r²SCAN+rVV10, from the optical spectrum gives Nb5Mo (space group P4/mmm) a plasma energy of the free electrons of 7.69 eV.

r²SCAN, from the optical spectrum predicts that A15 Nb3Si has a plasma energy of the free electrons of 4.00 eV.

Meep, on r²SCAN+rVV10 predicts that GdPt2Si2 (space group P4/nmm) has a wire-grid extinction ratio at 365 nm of 22.6 dB and a wire-grid transmittance at 365 nm of 66 %.

r2SCAN predicts that CuBeGaSe3 (space group C2221) (temperature: 300) has a lattice thermal conductivity in its best direction at 300 K by the Boltzmann equation in r2SCAN of 10.61 W/(m K), a mean lattice thermal conductivity with one isotope of each element at 300 K by the Boltzmann equation in r2SCAN of 10.16 W/(m K), a share of the heat-carrying phonons' scattering that is by four-phonon collisions at 300 K by the Boltzmann equation in r2SCAN of 9.9 %, a free path beyond which half of the heat is carried at 300 K by the Boltzmann equation in r2SCAN of 246.0 nm, a lattice thermal conductivity along a at 300 K by the Boltzmann equation in r2SCAN of 9.07 W/(m K) and a lattice thermal conductivity along b at 300 K by the Boltzmann equation in r2SCAN of 10.31 W/(m K).

r²SCAN+rVV10 predicts that chalcopyrite MgSnP2 has a lattice thermal conductivity in its best direction at 300 K by the Boltzmann equation in r2SCAN of 20.34 W/(m K).

r²SCAN+rVV10 predicts that Cu2CdSiSe4 (space group I-42m) has a density of 5.49 g/cm³, an energy above competing phases of -1 meV/atom and a cohesive energy of 3.61 eV/atom.

r²SCAN+U gives CaCuF4 (space group I4/mcm) (remark: without scattering by spins) a lattice thermal conductivity along a at 300 K by the Boltzmann equation in r2SCAN+U of 4.60 W/(m K), a lattice thermal conductivity along b at 300 K by the Boltzmann equation in r2SCAN+U of 4.60 W/(m K), a lattice thermal conductivity along c at 300 K by the Boltzmann equation in r2SCAN+U of 4.98 W/(m K), a lattice thermal conductivity in its best direction at 300 K by the Boltzmann equation in r2SCAN+U of 4.98 W/(m K) and a mean lattice thermal conductivity with one isotope of each element at 300 K by the Boltzmann equation in r2SCAN+U of 4.74 W/(m K).

HSE06 gives Sr3MoO6 (space group R-3) a calculated least direct gap of 3.92 eV.

G0W0 with the Bethe-Salpeter equation (from r²SCAN) gives CdTa2O6 (cadmium metatantalate) (space group Pbcn) a calculated optical gap by G0W0 and the Bethe-Salpeter equation of 4.27 eV, an energy of the lowest direct exciton by G0W0 and the Bethe-Salpeter equation of 4.27 eV and a calculated binding energy of the exciton that the optical gap counts of 0.36 eV.

r2SCAN gives LaFeTeO6 (space group P-31c) a shear modulus of 55 GPa and a Young's modulus of 146 GPa.

r2SCAN gives tetragonal platinum(II) sulfide a lattice thermal conductivity along a at 300 K by the Boltzmann equation in r2SCAN of 75.92 W/(m K), a lattice thermal conductivity along b at 300 K by the Boltzmann equation in r2SCAN of 75.92 W/(m K), a lattice thermal conductivity along c at 300 K by the Boltzmann equation in r2SCAN of 73.60 W/(m K), a free path beyond which half of the heat is carried at 300 K by the Boltzmann equation in r2SCAN of 189.4 nm, a mean lattice thermal conductivity with one isotope of each element at 300 K by the Boltzmann equation in r2SCAN of 78.88 W/(m K) and a share of the heat-carrying phonons' scattering that is by four-phonon collisions in r2SCAN at 300 K of 9.1 %.

r2SCAN predicts that Sr3CrSe5 (space group P63/mcm) has a volume of 25.1 Å³ per atom.